monoclinic zirconium dioxide, aluminum substituting for zirconium adjacent to tantalum substituting for zirconium, charge +1, spin 1/2, about C1 symmetry, nucleus: Ta with 7 O at 1.95 to 2.26 Å, part of the defect, 4.04 Å from the atom with the most spin
functional: r²SCAN on HSE06 geometries
remark: transition-metal guests' couplings missed their lab check; a lower, rearranged state exists; the isotropic part lacks core polarization; in a test radical the isotropic part was over 25% off the all-electron value
axial ¹⁸¹Ta hyperfine coupling b (A∥ = a + 2b): 0.27 MHz

m-hafnia, tin substituting for hafnium adjacent to tantalum substituting for hafnium, charge 0, spin 1/2, about C1 symmetry, nucleus: Ta with 7 O at 1.92 to 2.21 Å, part of the defect, 3.45 Å from the atom with the most spin
functional: HSE06
remark: transition-metal guests' couplings missed their lab check; this charge is never the stable one; the orbital term is left out, and may be large; the isotropic part lacks core polarization; in a test radical the isotropic part was over 25% off the all-electron value
axial ¹⁸¹Ta hyperfine coupling b (A∥ = a + 2b): 8.44 MHz

alpha-aluminum oxide in R-3c, tantalum interstitial defect, charge +2, spin 1/2, about Ci symmetry, nucleus: Ta with 6 O at 2.08 to 2.11 Å and 2 Al at 2.33 Å, part of the defect and with the most spin
functional: DD-PBE0 on HSE06 geometries
remark: transition-metal guests' couplings missed their lab check; this charge is never the stable one; the orbital term is left out, and may be large; the isotropic part lacks core polarization
axial ¹⁸¹Ta hyperfine coupling b (A∥ = a + 2b): -62.9 MHz